Q: What does RPBE at r2SCAN's lattice give for Sn on In's site next to interstitial H in CuAu-I ordered InGaAs2 (space group P-4m2) (In and Ga in alternate (001) planes (the real alloy is mostly random), charge 0, Cs symmetry)?
A: The bond length H-Sn (at the defect, 64-site cell, one k-point) is 1.833 Å.